First-principles data

Calculations on interstitial C in zinc-blende SiGe (F-43m) (an ordered alloy, net spin 0 μB at charge 0 and 1 μB at charge -1) with HISS (remark: this method missed its lab check) yield a charge-state transition level (-/0) referenced to the VBM of 1.06 eV and a charge-state transition level (-/0) under the CBM of 0.29 eV.